Simulation summary

Compound, Space group, Case, Theory, Remark, Result
HfSiO₄ (hafnium silicate), I4₁/amd, "vanadium dopant on a Hf site, in its lowest form at each charge", DD-r²SCAN, not checked against measurements, transition level above valence band (-1/-2) 5.84 eV; pressure coefficient of the transition level's height above the valence band (-1/-2) 47 meV/GPa; pressure coefficient of the transition level's depth below the conduction band (-1/-2) -23 meV/GPa
low quartz (silica), -, "Zr–B complex (Zr_Si–B_Si), in its lowest form at each charge", DFT (r2SCAN), not checked against measurements, transition level above valence band (0/-1) 1.32 eV; pressure coefficient of the transition level's height above the valence band (0/-1) 17 meV/GPa; pressure coefficient of the transition level's depth below the conduction band (0/-1) 76 meV/GPa
alpha-molybdenum trioxide, -, "Se dopant on an O site, on the 4c site with 1 Mo neighbours at a mean 1.67 Å", hybrid DFT (HSE06), a less sure level; the host's gap is unsure, transition level above valence band (+4/+3) 1.60 eV; transition level below conduction band (+4/+3) 1.92 eV; transition level above valence band (+3/+2) 2.00 eV; transition level below conduction band (+3/+2) 1.52 eV; transition level above valence band (+2/0) 2.20 eV; transition level below conduction band (+2/0) 1.32 eV
P_W defect in a free-standing 2H-WSe₂ monolayer, -, -, hybrid DFT (HSE06), such values missed their lab check, transition level above valence band (+1/0) 0.17 eV; transition level below conduction band (+1/0) 1.91 eV; transition level relative to the vacuum level (+1/0) -5.31 eV; transition level above valence band (0/-1) 1.04 eV; transition level below conduction band (0/-1) 1.03 eV; transition level relative to the vacuum level (0/-1) -4.43 eV